Computed values

PBEsol predicts that a (11-20)-oriented film of manganese zinc carbide (Mn2ZnC) (ca. 8 Å thick, in the ordered crystal's own setting, outermost Mn sites occupied by Fe) has an E_vac − EF of 4.5 eV.

r2SCAN+rVV10 gives a (10-10)-oriented surface of Zr-Co-Ni-Al compound Zr3CoNi2Al3 in P-62m, #189 (5.9 Å slab) a surface energy per unit area of 2.5 J m-2.